Task: estimate the DFT (r2SCAN) result for the (01$\bar{1}$2) facet of TiPd$_{3}$Cu$_{2}$ (P$\bar{3}$m1, no. 164).
Answer: vacuum work function 4.53 eV

Task: estimate the RPA, on RPBE's structures result for the (101) facet of NiIrGe$_{2}$ (Pmn2$_{1}$, no. 31) (sites: 2).
Answer: hydrogen adsorption energy in the random phase approximation -0.29 eV

Q: What does hybrid DFT (HSE06) give for barium metatantalate (Fm$\bar{3}$m, no. 225)?
A: The ΔH$_{f}$ is -3.04 eV per atom.

Q: What does DFT (r2SCAN) give for spinel CdGa2O4 (Fd-3m)?
A: The shear modulus G is 58 GPa and the E is 158 GPa.

Q: What does hybrid DFT (HSE06) give for C$_{16}$H$_{19}$ (P$\bar{1}$, no. 2)?
A: The calculated energy gap is 3.27 eV.

Q: What does r2SCAN, harmonic give for InBr (Fm-3m)?
A: The lowest zone-center optical phonon frequency from r2SCAN (imaginary modes shown as negative) is 44 cm-1, the r2SCAN frequency of the highest-lying Γ phonon before the LO-TO correction is 44 cm-1, the softest cell-doubling zone-boundary phonon in r2SCAN (imaginary frequencies given as negative) is -48 cm-1, the phonon ω$_{min}$ (r2SCAN, negative if imaginary, else 0) is -48 cm-1 and the maximum phonon wavenumber at the r2SCAN level is 114 cm-1.

Task: estimate the DFT (r2SCAN) result for Ni$_{2}$Pd$_{4}$Cu$_{3}$In$_{3}$ (I4/mmm, no. 139).
Answer: mass per unit volume 10.32 g/cc, formation energy ΔE$_{cp}$ relative to the most competing phases 35 meV/atom, cohesive energy (E$_{coh}$) 4.02 eV per atom and density of states at the Fermi energy 0.29 per eV per atom

Q: What does a search for hops corrected in HSE06 (with a learned potential, which alone relaxed some or all structures) give for CuVF$_{6}$ (P$\bar{1}$, no. 2) (remark: here with no correction for the supercell's size)?
A: The HSE06 migration energy for three-dimensional vacancy-mediated F diffusion is 1.03 eV.

Task: estimate the DFT (r2SCAN) result for Hf$_{3}$Ge$_{2}$Nb$_{2}$N$_{4}$ (P$\bar{6}$m2, no. 187).
Answer: shear modulus G 117 GPa and E 298 GPa

Q: What does r2SCAN+D4 give for LuI$_{2}$ (P$\bar{3}$m1, no. 164)?
A: The B$_{0}$ is 19 GPa.

Q: What does DFT (r2SCAN) give for Zn3(IO6)(IO3) (R3)?
A: The ΔH$_{f}$ is -0.82 eV per atom.

Q: What does DFT (r2SCAN) give for barium copper sulfide fluoride (P4/nmm, no. 129)?
A: The mass per unit volume is 5.51 g/cc, the formation energy ΔE$_{cp}$ relative to the most competing phases is -7 meV/atom and the cohesive energy (E$_{coh}$) is 4.72 eV per atom.

Task: estimate the r2SCAN+rVV10 result for zinc metaborate (R$\bar{3}$, no. 148).
Answer: net magnetic moment μ 0.00 μ_B/atom

Q: What does r2SCAN+rVV10 give for the (014) surface of K2PbSnI2Cl4 (P21/c)?
A: The specific surface energy is 0.24 J/m^2.

Q: What does DFT (r2SCAN) give for GaZr$_{2}$SiTe$_{2}$ (P$\bar{4}$m2, no. 115)?
A: The net magnetic moment μ is 0.00 μ_B/atom.

Task: estimate the r2SCAN+rVV10 result for Na$_{4}$TiTeSe$_{3}$ (Pnma, no. 62).
Answer: ΔH$_{f}$ -1.22 eV per atom